First-principles data

Formula  Symmetry  Case  measured  Functional  Result
LiBiTe2  I41/amd  -  -  hybrid DFT (HSE06)  theoretical minimum direct band gap 0.71 eV
WMoF6  P31c  -  -  DFT (r2SCAN)  net spin moment 0.00 Bohr magnetons per atom
stannous sulfide  Ama2  -  SnS (Pnma): density 5.08 g/cm³ (288 to 298 K), cohesive energy 682 kJ/mol (heats of formation)  r²SCAN+rVV10  density ρ 5.13 g/cm³; signed distance to the hull of all other phases (positive above) 19 meV atom⁻¹; E_coh 3.77 eV per atom
YPtSi  Pnma  NM calculation  -  DFT (PBE)  volume per atom 18.8 Å³ per atom
NiU3O10  P-1  -  -  r²SCAN+U  theoretical bandgap 1.89 eV
KIr4ZnGaAs2  P4/mmm  -  -  DFT (r2SCAN)  volume per atom 18.0 Å³ per atom
Al(N3)3  R-3  -  -  an optimally tuned hybrid  theoretical bandgap 6.94 eV
YFe2Co3  P6/mmm  transition: Curie  -  LDA linear response, Monte Carlo  Curie temperature from linear-response exchange parameters 1110 K
Rb2LuYO4  Pnnm  -  -  hybrid DFT (HSE06)  formation energy -2.76 eV per atom
lanthanum yttriate  P3m1  -  -  hybrid DFT (HSE06)  volume per atom 14.9 Å³ per atom
NH4SnI5  P-42m  -  -  DD-r²SCANH with spin-orbit coupling  theoretical bandgap 2.35 eV
NaBeP  P-6m2  -  -  hybrid DFT (HSE06)  theoretical minimum direct band gap 2.41 eV
La4C  P3m1  -  -  DFT (r2SCAN)  formation energy -0.10 eV per atom
ilmenite-type NaMgCl3  -  -  -  r²SCAN+rVV10  density ρ 2.29 g/cm³; signed distance to the hull of all other phases (positive above) 5 meV atom⁻¹; E_coh 3.57 eV per atom
Pd3S4Cl2  C2/m  -  -  rev-vdW-DF2  volume per atom 20.4 Å³ per atom
Yb2VO4  P42/ncm  -  -  r²SCAN+U  maximum on-site magnetic moment 1.46 μB; Js 0.14 T; absolute DOS spin polarization at EF 100 %; energy change from FM to the most stable non-FM ordering 23 meV per magnetic atom
CaWMoO7  P-1  -  -  DFT (r2SCAN)  bulk modulus K 86 GPa
Y2Te3  Fddd  -  -  r²SCAN+rVV10  formation energy -1.69 eV per atom
NiOs2Ir2  I4/mmm  -  -  DFT (r2SCAN)  density ρ 20.32 g/cm³; signed distance to the hull of all other phases (positive above) 112 meV atom⁻¹; E_coh 6.93 eV per atom; electronic density of states at the Fermi level N(EF) 0.79 per eV per atom
Ba3CoFe2O9  P63mc  -  -  DFT (r2SCAN)  maximum on-site magnetic moment 3.60 μB; Js 0.00 T; energy change from FM to the most stable non-FM ordering -7 meV per magnetic atom
Ba2FeOsO6  C2/m  -  -  r²SCAN+U  formation energy -2.17 eV per atom
NaFePt2O6  P21/m  -  -  r²SCAN+U  maximum on-site magnetic moment 3.99 μB; Js 0.00 T; energy change from FM to the most stable non-FM ordering -2 meV per magnetic atom
CoAu2Ga6  I4/mmm  -  -  DFT (r2SCAN)  bulk modulus K 103 GPa
K7LiSi8  Pa-3  -  -  DFT (r2SCAN)  net spin moment 0.00 Bohr magnetons per atom
Mo3Mn3C  Fd-3m  -  -  DFT (r2SCAN)  volume per atom 12.9 Å³ per atom
CsLaTiO4  P21  -  -  hybrid DFT (HSE06)  theoretical bandgap 5.41 eV
B2 RuAl  Pm-3m  -  -  DFT (r2SCAN)  net spin moment 0.00 Bohr magnetons per atom
CaNiRu2B2  Imma  -  -  DFT (r2SCAN)  volume per atom 12.4 Å³ per atom
FeSbO4  I41md  transition: Néel  -  r²SCAN linear response, mean field  T_N^MFA (linear response) 482 K
LiF  Fm-3m  -  band gap 13.7 eV (single crystal, optical absorption)  hybrid DFT (HSE06)  theoretical bandgap 11.79 eV
β-niobium hemicarbide  -  -  -  r²SCAN+rVV10  net spin moment 0.00 Bohr magnetons per atom
TlNbF3  Pm-3m  -  -  DFT (r2SCAN)  volume per atom 16.7 Å³ per atom